Calculated properties

clean (100) surface of TiN, recoil ejection of N from the surface, kick 50° from the outward normal at a random open azimuth to the N atom, which has 5 N-Ti bonds to the surface and is outermost, 0.71 nm² cell at 0 K, one trajectory after a recoil of 12.61 eV
functional: r²SCAN molecular dynamics
local magnetic moment in the atomic spheres of the N at 68.26 fs: 1.80 Bohr magnetons

bare cubic TaN(100), recoil ejection of N from the surface, single trajectory, topmost N bonded to 5 Ta atoms of the slab and given 7.99 eV of kinetic energy along the outward normal, 0.77 nm² supercell, T = 0 K
functional: r²SCAN molecular dynamics
local magnetic moment in the atomic spheres of the N at 5.21 fs: 0.01 Bohr magnetons
local magnetic moment in the atomic spheres of the N at 10.87 fs: 0.01 Bohr magnetons
local magnetic moment in the atomic spheres of the N at 16.46 fs: 0.07 Bohr magnetons
local magnetic moment in the atomic spheres of the N at 25.55 fs: 1.26 Bohr magnetons
local magnetic moment in the atomic spheres of the N at 38.98 fs: 1.63 Bohr magnetons
local magnetic moment in the atomic spheres of the N at 55.73 fs: 1.77 Bohr magnetons